First-principles data

Task: estimate the DFT (r2SCAN) result for Th3Te in Pbcm (along: 1 0 0).
Answer: ideal tensile strength 2.0 GPa and tensile strain at the peak stress 8 %

Task: estimate the r²SCAN+U+rVV10 result for Cu(NO3)2 in Cmc21 (along: 0 1 0).
Answer: ideal tensile strength 1.4 GPa and tensile strain at the peak stress 12 %